amorphous In-Ga oxide (In:Ga = 2:1), O atom (bonded to 3 In; to 4 In without the defect; 3.84 Å from the defect) at an O vacancy (charge +2; the missing O was bonded to 4 In; nearest metals In at 2.2 Å, In at 2.3 Å, In at 2.3 Å, In at 2.5 Å and In at 3.6 Å)
functional: r2SCAN
remark: not checked against measurements; a learned potential made the glass; without the cell's charged background, about 0.2 eV higher per unit of positive charge; with the core hole its sign may differ
O 1s XPS binding energy shift (initial-state approximation) referenced to the mean of all O sites in the defect-free film: 0.06 eV
O 1s binding energy shift without final-state effects, relative to the same atom in the absence of the defect: -0.06 eV

amorphous In-Ga-Zn-O (In:Ga:Zn = 4:1:1), O atom (bonded to 3 In; 2.78 Å from the defect) at an O vacancy holding two H (charge +2; as one H on metal and a hydroxyl; the missing O was bonded to 4 In; nearest metals In at 2.1 Å, In at 2.3 Å, In at 2.5 Å, In at 2.6 Å and Ga at 3.3 Å)
functional: r2SCAN
remark: not checked against measurements; a learned potential made the glass; without the cell's charged background, about 0.2 eV higher per unit of positive charge; with the core hole its sign may differ
O 1s XPS binding energy shift (initial-state approximation) referenced to the mean of all O sites in the defect-free film: 0.04 eV
O 1s binding energy shift without final-state effects, relative to the same atom in the absence of the defect: 0.25 eV

amorphous In-Ga-Zn oxide (In:Ga:Zn = 1:4:1), O atom (bonded to 4 Ga; 3.94 Å from the defect) at an O vacancy holding one H (charge +1; as H on metal; the missing O was bonded to 2 Ga and 1 Zn; nearest metals Ga at 1.7 Å, Ga at 2.2 Å, Zn at 2.7 Å, Ga at 2.9 Å and Ga at 3.5 Å)
functional: r2SCAN
remark: not checked against measurements; a learned potential made the glass; without the cell's charged background, about 0.2 eV higher per unit of positive charge; with the core hole its sign may differ
O 1s XPS binding energy shift (initial-state approximation) referenced to the mean of all O sites in the defect-free film: 0.93 eV
O 1s binding energy shift without final-state effects, relative to the same atom in the absence of the defect: 0.16 eV

amorphous In-Ga mixed oxide with a molar In-to-Ga ratio of 3:1, O atom (bonded to 4 In; 2.60 Å from the defect) at an O vacancy (charge 0; the missing O was bonded to 4 In; nearest metals In at 1.8 Å, In at 2.0 Å, In at 2.4 Å, In at 2.6 Å and In at 3.3 Å)
functional: r2SCAN
remark: not checked against measurements; a learned potential made the glass; it may ionize in a larger cell; with the core hole its sign may differ
O 1s XPS binding energy shift (initial-state approximation) referenced to the mean of all O sites in the defect-free film: 0.53 eV
O 1s binding energy shift without final-state effects, relative to the same atom in the absence of the defect: 0.27 eV

amorphous In-Ga-Zn-O (In:Ga:Zn = 2:1:3), O atom (bonded to 1 In and 3 Zn; 2.82 Å from the defect) at interstitial H (charge -1; as H on metal; nearest metals Zn at 1.7 Å, In at 1.8 Å, Zn at 2.7 Å, Zn at 2.8 Å and Zn at 3.0 Å)
functional: r2SCAN
remark: not checked against measurements; a learned potential made the glass; usually not the lowest form at this charge; includes a lasting rearrangement of the glass; without the cell's charged background, about 0.2 eV higher per unit of positive charge; with the core hole its sign may differ
O 1s XPS binding energy shift (initial-state approximation) referenced to the mean of all O sites in the defect-free film: -0.24 eV
O 1s binding energy shift without final-state effects, relative to the same atom in the absence of the defect: -0.07 eV

amorphous In-Zn oxide (In:Zn = 1:5), O atom (neighbours Zn at 1.95 Å (which has 5 O), Zn at 1.99 Å (4 O), Zn at 2.02 Å (4 O), In at 2.08 Å (4 O); 2.54 Å from the defect) at interstitial H (charge -1; as H on metal; nearest metals Zn at 1.7 Å, In at 1.9 Å, In at 2.8 Å, Zn at 2.8 Å and Zn at 2.9 Å)
functional: r2SCAN
remark: not checked against measurements; a learned potential made the glass; usually not the lowest form at this charge; without the cell's charged background, about 0.2 eV higher per unit of positive charge; with the core hole its sign may differ
O 1s XPS binding energy shift (initial-state approximation) referenced to the mean of all O sites in the defect-free film: -0.36 eV
O 1s binding energy shift without final-state effects, relative to the same atom in the absence of the defect: -0.42 eV

amorphous In-Zn mixed oxide with a molar In-to-Zn ratio of 1:1, O atom (bonded to 3 In and 1 Zn; 3.03 Å from the defect) at an O vacancy holding two H (charge +2; as one H on metal and a hydroxyl; the missing O was bonded to 3 In; nearest metals In at 1.9 Å, In at 2.3 Å, In at 2.7 Å, Zn at 3.3 Å and Zn at 3.4 Å)
functional: r2SCAN
remark: not checked against measurements; a learned potential made the glass; includes a lasting rearrangement of the glass; without the cell's charged background, about 0.2 eV higher per unit of positive charge; with the core hole its sign may differ
O 1s XPS binding energy shift (initial-state approximation) referenced to the mean of all O sites in the defect-free film: 0.15 eV
O 1s binding energy shift without final-state effects, relative to the same atom in the absence of the defect: 0.07 eV

amorphous Ga-Zn mixed oxide with a molar Ga-to-Zn ratio of 1:1, O atom (neighbours Ga at 1.86 Å (which has 4 O), Ga at 1.89 Å (4 O), Zn at 1.97 Å (4 O)), sample 8, generated by quenching, no defect introduced
functional: r2SCAN
remark: not checked against measurements; a learned potential made the glass
O 1s XPS binding energy shift (initial-state approximation) referenced to the mean of all O sites in the defect-free film: 0.28 eV

amorphous In-Ga mixed oxide with a molar In-to-Ga ratio of 1:5, O atom (neighbours Ga at 1.84 Å (which has 4 O), Ga at 1.96 Å (5 O), In at 2.12 Å (5 O)), sample 7, generated by quenching, no defect introduced
functional: r2SCAN
remark: not checked against measurements; a learned potential made the glass
O 1s XPS binding energy shift (initial-state approximation) referenced to the mean of all O sites in the defect-free film: -0.16 eV

amorphous In-Ga-Zn oxide (In:Ga:Zn = 2:3:1), O atom (bonded to 2 In and 2 Ga; to 1 In and 2 Ga without the defect; 3.42 Å from the defect) at an O vacancy (charge 0; the missing O was bonded to 2 Ga and 1 Zn; nearest metals Ga at 0.9 Å, Ga at 2.0 Å, Zn at 2.2 Å, Zn at 2.9 Å and Ga at 3.2 Å)
functional: r2SCAN
remark: not checked against measurements; a learned potential made the glass; includes a lasting rearrangement of the glass; with the core hole its sign may differ
O 1s XPS binding energy shift (initial-state approximation) referenced to the mean of all O sites in the defect-free film: 0.22 eV
O 1s binding energy shift without final-state effects, relative to the same atom in the absence of the defect: 0.15 eV

amorphous In-Zn mixed oxide with a molar In-to-Zn ratio of 5:1, O atom (bonded to 2 In and 1 Zn; 2.70 Å from the defect) at interstitial H (charge +1; as a hydroxyl; nearest metals Zn at 2.4 Å, In at 2.6 Å, In at 2.7 Å, In at 3.0 Å and In at 3.1 Å)
functional: r2SCAN
remark: not checked against measurements; a learned potential made the glass; without the cell's charged background, about 0.2 eV higher per unit of positive charge; with the core hole its sign may differ
O 1s XPS binding energy shift (initial-state approximation) referenced to the mean of all O sites in the defect-free film: -0.79 eV
O 1s binding energy shift without final-state effects, relative to the same atom in the absence of the defect: -0.03 eV

amorphous In-Ga-Zn-O (In:Ga:Zn = 1:3:2), O atom (bonded to 1 Ga and 3 Zn; 3.92 Å from the defect) at interstitial H (charge +1; as a hydroxyl; nearest metals Zn at 2.4 Å, In at 2.5 Å, Zn at 2.6 Å, Ga at 2.8 Å and Zn at 3.5 Å)
functional: r2SCAN
remark: not checked against measurements; a learned potential made the glass; without the cell's charged background, about 0.2 eV higher per unit of positive charge; with the core hole its sign may differ
O 1s XPS binding energy shift (initial-state approximation) referenced to the mean of all O sites in the defect-free film: 0.01 eV
O 1s binding energy shift without final-state effects, relative to the same atom in the absence of the defect: 0.12 eV